{"formula": "tungstenite (tungsten disulfide)", "sg": "P6₃/mmc", "case": "S vacancy, total magnetic moment 0 μB for q = 0 and 1 μB for q = -1", "xc": "DD-r2SCAN", "configuration coordinate displacement ΔQ for the 0/-1 transition [amu^½ Å]": 1.73, "peak atomic displacement for the 0/-1 charge-state pair [angstrom]": 0.07}
{"formula": "cubic yttrium oxide", "case": "Ni replacing Y, Y site in a shell of 6 O, mean radius 2.28 Å, charge states +2 and +1 with net moments of 1 μB and 0 μB respectively, the +2 state being metastable", "xc": "HISS", "remark": "the same atoms are lower as another defect", "configuration coordinate displacement ΔQ for the +2/+1 transition [amu^½ Å]": 2.86, "peak atomic displacement for the +2/+1 charge-state pair [angstrom]": 0.21}
{"formula": "monoclinic hafnium oxide", "sg": "P2₁/c", "case": "O vacancy neighboring S replacing O, at O sites with 3 Hf neighbors (average 2.08 Å) and 3 Hf neighbors (average 2.08 Å), spin moment 0 μB in the +2 charge state and 1 μB in the +1 charge state, with the +1 charge state in a metastable structure", "xc": "HISS", "remark": "it has rearranged away from the named sites", "configuration coordinate displacement ΔQ for the +2/+1 transition [amu^½ Å]": 4.18, "peak atomic displacement for the +2/+1 charge-state pair [angstrom]": 0.29}
{"formula": "Si (silicon)", "case": "native Si interstitial neighboring substitutional B, total magnetic moment 0 μB for q = +1 and 1 μB for q = 0", "xc": "HSE06", "remark": "one charge is never the lowest (negative U)", "configuration coordinate displacement ΔQ for the +1/0 transition [amu^½ Å]": 4.79, "peak atomic displacement for the +1/0 charge-state pair [angstrom]": 0.57}
{"formula": "wurtzite GaN", "sg": "P63mc", "case": "Fe on Ga's site next to Zn on Ga's site, net spin 4 μB at charge 0 and 5 μB at charge -1, in a metastable form at charge 0", "xc": "HISS", "configuration coordinate displacement ΔQ for the 0/-1 transition [amu^½ Å]": 2.02, "peak atomic displacement for the 0/-1 charge-state pair [angstrom]": 0.20}
{"formula": "orthorhombic Si₂N₂O (disilicon dinitride oxide)", "sg": "Cmc2₁", "case": "O antisite on the N site, μ_tot(q = -1) = 0 μB, μ_tot(q = -2) = 1 μB, q = -2 in a metastable atomic configuration", "xc": "HISS", "remark": "one charge is never the lowest (negative U)", "configuration coordinate displacement ΔQ for the -1/-2 transition [amu^½ Å]": 3.65, "peak atomic displacement for the -1/-2 charge-state pair [angstrom]": 0.41}
{"formula": "O_i near the a-Al₂O₃/a-In₃GaZn₂O₈ interface", "case": "0.3 Å into amorphous Al₂O₃ from interface 1, bonded to 3 Al at charge 0 and to 3 Al + 1 In at charge -2", "xc": "HSE06", "remark": "one site in one model; the defect moves or rebonds away from this site; this method missed its lab check; includes rebonding", "configuration coordinate displacement ΔQ for the 0/-2 transition [amu^½ Å]": 17.7}
{"formula": "α-Al2O3", "sg": "R-3c", "case": "vanadium (V, which isn't a vacancy) on Al's site, net spin 2 μB at charge 0 and 3 μB at charge -1", "xc": "DD-r2SCAN", "configuration coordinate displacement ΔQ for the 0/-1 transition [amu^½ Å]": 0.99, "peak atomic displacement for the 0/-1 charge-state pair [angstrom]": 0.09}
{"formula": "monoclinic ZrO2", "sg": "P21/c", "case": "Ga on Zr's site, net spin 2 μB at charge +1 and 1 μB at charge 0, in a metastable form at charge 0", "xc": "DD-r2SCAN", "remark": "the same atoms are lower as another defect", "configuration coordinate displacement ΔQ for the +1/0 transition [amu^½ Å]": 3.86, "peak atomic displacement for the +1/0 charge-state pair [angstrom]": 0.38}
{"formula": "C", "sg": "Fd-3m", "case": "Nb on C's site, net spin 0 μB at charge +1 and 1 μB at charge 0", "xc": "DD-r2SCAN", "configuration coordinate displacement ΔQ for the +1/0 transition [amu^½ Å]": 5.15, "peak atomic displacement for the +1/0 charge-state pair [angstrom]": 0.50}
{"formula": "zinc-blende SiGe", "sg": "F-43m", "case": "Ir on Si's site, an ordered alloy, net spin 1 μB at charge 0 and 0 μB at charge -1", "xc": "DD-r2SCAN", "remark": "the same atoms are lower as another defect; the spin is unsure", "configuration coordinate displacement ΔQ for the 0/-1 transition [amu^½ Å]": 3.11, "peak atomic displacement for the 0/-1 charge-state pair [angstrom]": 0.14}
{"formula": "beta-gallium oxide", "case": "S replacing O, at the O site with 3 Ga neighbors (average distance 1.91 Å), spin moment 0 μB in the +2 charge state and 1 μB in the +1 charge state", "xc": "r2SCAN", "remark": "one charge is never the lowest (negative U)", "configuration coordinate displacement ΔQ for the +2/+1 transition [amu^½ Å]": 5.25, "peak atomic displacement for the +2/+1 charge-state pair [angstrom]": 0.77}